DFT results

crystal; case; method; remark; d_min(Tl–X), X = any neighbouring atom [Å]
interstitial Tl atom in fluorinated silicate glass (SiOF) containing 7% F; charge +3, mean over cells' lowest sites; r2SCAN; "this method missed its lab check; the glass is a bond-switching model"; 2.20